Simulation summary

rhombohedral Sn₂CuBa (R-3m) was studied in PBEsol, where its θD^el equals 221.2 K.

orthorhombic Cu₂W₂NbTa₃ (Pmm2) was studied in PBEsol, where its θD^el equals 278.3 K.

Within PBEsol, rhombohedral PbNaSeI (R3m) is found to have a θD^el of 162.6 K.

Within PBEsol, monoclinic Sn₃ZrS₆Se₂ (C2/m) is found to have a θD^el of 255.6 K.

Within PET-OMAD-S (machine-learned potential), monoclinic ordered AlP₀.₄As₀.₆ (Cm) is found to have a θD^el of 408.3 K.

tetragonal AuNbTiTa (P4mm) was studied in PBEsol, where its θD^el equals 275.7 K.

trigonal Ag₂MgTe₂ (P-3m1) was studied in LDA, where its θD^el equals 214.1 K.

tetragonal RuWHf₂ (P4/mmm) was studied in PBEsol, where its θD^el equals 307.2 K.

Within PBEsol, cubic GaAgYCa (F-43m) is found to have a θD^el of 264.4 K.

LiSi2As3 (Imm2) was studied in HSE06, where its θD^el equals 351.5 K.

Within PET-MAD-S 1.6 (machine-learned potential), Cs4AuIBrCl (P2/m) is found to have a θD^el of 103.2 K.

Within PBEsol, tetragonal AgNaTe (P4/nmm) is found to have a θD^el of 171.3 K.

Within PBEsol, orthorhombic Cd₃MgSe₂Te₂ (Amm2) is found to have a θD^el of 175.3 K.

rhombohedral ordered CdS₀.₂Se₀.₈ (R3m) was studied in LDA, where its θD^el equals 193.8 K.

Within PET-OMAD-S (machine-learned potential), HfZr3H8 (I4/mmm) is found to have a θD^el of 300.7 K.

trigonal ZnSrSbH (P3m1) was studied in PBEsol, where its θD^el equals 298.1 K.

monoclinic Ca₂LiNaSbP (Pm) was studied in HSEsol, where its θD^el equals 238.2 K.

tetragonal WNb (P4/nmm) was studied in r2SCAN, where its θD^el equals 337.3 K.

cubic AgCs₃Br₄ (Pm-3m) was studied in PET-OMAD-S (machine-learned potential), where its θD^el equals 118.4 K.

monoclinic Nb₃WSi₃Ge (Pm) was studied in PBEsol, where its θD^el equals 329.6 K.

Within PBEsol, trigonal Zn₅MgS₄Se₂ (P3m1) is found to have a θD^el of 309.6 K.

rhombohedral ordered Mg₀.₈Zn₀.₂Se (R-3m) was studied in PBEsol, where its θD^el equals 362.0 K.

Within HSE06, orthorhombic TaB₂ (Pmmn) is found to have a θD^el of 594.3 K. When TaB2 (P6/mmm) is measured, the Debye temperature is 452 K (calorimetric, low-temperature heat capacity).

Within r2SCAN, tetragonal Ag₅LiSb₂O₈ (P-4) is found to have a θD^el of 193.7 K.

rhombohedral AlMg₃ScO₆ (R3m) was studied in PBEsol, where its θD^el equals 649.5 K.

Within PBEsol, rhombohedral VCu₃Se₃Te (R3m) is found to have a θD^el of 238.5 K.

Within PET-OMat-S (machine-learned potential), monoclinic Ga₄TeS₃Se₂ (Cm) is found to have a θD^el of 218.4 K.

tetragonal W₃Nb (P4/mmm) was studied in HSE06, where its θD^el equals 368.5 K.

Within PBEsol, monoclinic Cu₂GeO₂ (C2/c) is found to have a θD^el of 313.6 K.

Within PBEsol, monoclinic Nb₄SrBaO₁₂ (P2/m) is found to have a θD^el of 447.2 K.

Within HSE06, Sr2IrCuN2 (Pmmm) is found to have a θD^el of 341.6 K.

Within PBEsol, orthorhombic SnSr₂Te₃Se (Ama2) is found to have a θD^el of 169.7 K.